Q: What does r2SCAN give for tetragonal BaZn₂P₂ in I4/mmm, tetragonal?
A: The elastic stiffness constant C11 is 142 GPa, the elastic stiffness constant C12 is 17.9 GPa, the elastic stiffness constant C13 is 30.3 GPa, the elastic stiffness constant C33 is 108 GPa, the elastic stiffness constant C44 is 23.1 GPa and the elastic stiffness constant C66 is 27.5 GPa.

Task: estimate the r2SCAN result for Sc2N in R-3m.
Answer: elastic stiffness constant C11 251 GPa, elastic stiffness constant C12 66.5 GPa, elastic stiffness constant C13 31.9 GPa, elastic stiffness constant C33 201 GPa, elastic stiffness constant C44 29.0 GPa and elastic stiffness constant C14 -18.3 GPa